Simulation summary

CoMoSi(110) surface (F-43m, no. 216), 5.8 Å thick film by DFT (LDA) (remark: doubtful: it includes the strain energy of another functional's geometry) -> specific surface energy 2.54 J m-2
Nb3Rh7 (C2/m, no. 12) by DFT-PBEsol -> wavenumber of the lowest-lying optical phonon at the Brillouin zone centre (negative if imaginary) 107.7 cm^-1
BiIn3Te6, two-dimensional structure by HISS -> E_vac − E_VBM 4.95 eV
CdHg2Se5Zn2(010) surface (Imm2, no. 44), 6.3 Å thick film by DFT-PBEsol -> specific surface energy 0.33 J m-2
Se3Sr2Te3 (Cm, no. 8) by r²SCAN+rVV10 -> formation energy from the elements -1.10 eV/atom
Cd3Ge2Mg (Pn-3m, no. 224) by SCAN (remark: doubtful: it includes the strain energy of another functional's geometry) -> energy of mixing ΔE_mix (reference states: Mg2Ge and Cd2Ge, both in space group Fm-3m) -6.600 meV/atom
AgAlHg2Te4 (I-42m, no. 121) by DFT-r2SCAN -> compression modulus 43 GPa
AsF4N2P (Cm, no. 8) by DFT (LDA) -> electron effective mass 0.83 m₀
LiZrRhPb (F-43m), neutral Pb vacancy, 32-atom cell, from the pure elements by DFT (LDA) -> defect formation energy 4.29 eV
AuPt3 (Cmmm, no. 65) by DFT-r2SCAN -> density of states within about 0.4 eV of the Fermi energy 1.108 states/eV per atom
BLiSe2 (I-42d, no. 122) by RS-DDH -> calculated band gap E_g 3.05 eV
Al2C4Ta3Zr3 (P3m1, no. 156), neutral Zr monovacancy (V(Zr)) (site 3 of 3), 36 atoms per supercell by HISS -> density of states within about 0.4 eV of the Fermi energy 0.258 states/eV per atom